DFT results

| Formula | Symmetry | Case | Functional | Remark | ΔE_sub [eV] |
|---|---|---|---|---|---|
| rhombohedral Sc8CAs3S3 | R-3m | silicon substituting for arsenic, substituted fraction x = 1/6 | hybrid DFT (HSE06) | doubtful: it includes the strain energy of another functional's geometry | 1.75 |